Computed values

Formula; System; Functional; Remark; Result
freestanding (101̄0)-oriented α-Ga₂O₃ (corundum structure, R3̄c) film 7 cation layers thick; indices based on a 5.0 × 5.0 × 13.4 Å unit cell, bare surfaces; r²SCAN+rVV10; "not checked against measurements; it may have no barrier to the lower form; only metastable"; "surface energy γ (mean of both faces) 2.02 J m-2; energy with respect to the bulk β phase (space group C2/m) 602.6 meV per cation; ΔE above the lowest-energy configuration found for the same film 17 meV per cation; absolute vacuum-level difference between the two surfaces 0.00 eV"
rutile TiO2 with 1 Sr for Ti and 2 Ta for Ti in 16 formula units; lowest arrangement found, stress-free, space group P1; r²SCAN+rVV10; "not checked against measurements; the rutile cell can't hold a distortion that may lower it"; "fraction of O character at the top of the valence band 0.98; relative contribution of Ti orbitals to the CB edge 0.88; relative contribution of O orbitals to the CB edge 0.06; relative contribution of Ta orbitals to the CB edge 0.06"